- clean monoclinic HfO2(001) surface, surface Hf atom (bonded to 6 O; 0.8 Å below the adsorbate-free surface's top heavy atom) beside intact adsorbed CHF3, θ = 0.95 nm⁻²: HSE06 ΔSCF on r²SCAN+rVV10 geometries (remark: its lab check passed, but had no case like this; the surface is metastable, as it has a lower form; a bond of the surface opens; less sure for a transition metal in a compound) core-level Hf 4f7/2 binding-energy shift (relative to the substrate's own line) -0.21 eV